Simulation summary

ordered In2.5Ga0.5AsN2 [Cm]
functional: DFT (r2SCAN)
remark: doubtful: it includes the strain energy of another functional's geometry
energy of mixing from In5GaAs6 and In5GaN6 in the Cm structure: 125.3 meV/atom